GeSn2 [P3m1] was studied in DFT-PBEsol, where its calculated band gap equals 0.00 eV.

Within WC, Pb₆S₅ [C2/m, #12] (+1% biaxial strain in the (001) plane) is found to have a calculated band gap of 0.00 eV.

TeSeO₆ [R32, #155] (2 + 2 superlattice) was studied in DFT (LDA) (remark: doubtful), where its hole mass (harmonic mean over directions) equals 2.568 m_e.

As₂TeSeCl₂ [P-1, #2] was studied in optB88-vdW, where its hole mass (harmonic mean over directions) equals 0.692 m_e, its shear modulus (Hill average) equals 10.30 GPa, its Young's modulus (Hill average) equals 27.26 GPa, its highest zone-centre vibration of the computed cell equals 249.2 cm⁻¹ and its Poisson's ratio (Hill average) equals 0.323.

Within r²SCAN+D3(BJ)+SOC, CuPtW [P4/nmm, #129] is found to have an energy of formation of -0.14 eV/atom.

NiPtAuTa [I-4m2, #119] (on the lattice of TaIrPtNi) was studied in DFT-HSE06, where its net moment equals 0.02 μB/atom.

InGeGaTe₃ [I4mm, #107] (+2% biaxial strain in the (100) plane, other dimensions held) was studied in DFT (LDA) (remark: doubtful: the average over energy may be far from the value at the Fermi level itself, and can even change the other way), where its density of states within about 0.2 eV of the Fermi level equals 0.363 states/eV per atom.

Within DFT-PBEsol, BaSrHgP2 [Cmc21] is found to have a lowest optical phonon at the zone centre (negative if imaginary) of 51.82 cm⁻¹.

Within DFT-r2SCAN, Hf₂KN₃ [P-3m1, #164] is found to have a density of 8.799 g/cm³, a mean distance to the nearest neighbour of 2.272 Å, a lattice constant a of 3.250 Å, a lattice constant c of 9.040 Å and a mean distance from the K site to its 6 nearest neighbours of 2.850 Å.

Sr2Ag2Al [Immm] was studied in DFT-HSE06 (remark: without LO-TO splitting), where its top optical phonon equals 216 cm-1.

ThAg₂K₂S₄ [C2/m, #12] was studied in r²SCAN+D4+SOC, where its calculated smallest direct gap equals 1.875 eV.

InAg₂Au [I-4m2, #119] was studied in optB88-vdW, where its energy of formation equals -0.09 eV/atom.